{"formula": "MgPdF₄", "case": "(010)-oriented film, about 13 Å thick ({110} on the underlying tetragonal axes), with Br for the outermost F", "xc": "HSE06", "near-Fermi-level density of states (DOS, window half-width ≈ 0.2 eV) [states/eV per atom]": 0.299}
{"formula": "AuZn2Ga", "sg": "P4/mmm", "case": "(110) surface, 9.8 Å film", "xc": "PBEsol", "near-Fermi-level density of states (DOS, window half-width ≈ 0.2 eV) [states/eV per atom]": 0.241}
{"formula": "IrAl2", "sg": "P-62m", "xc": "r2SCAN", "near-Fermi-level density of states (DOS, window half-width ≈ 0.2 eV) [states/eV per atom]": 0.219}
{"formula": "orthorhombic TaPt₅", "sg": "Cmmm", "case": "(010) surface, 5.9 Å film", "xc": "HSE06", "near-Fermi-level density of states (DOS, window half-width ≈ 0.2 eV) [states/eV per atom]": 0.375}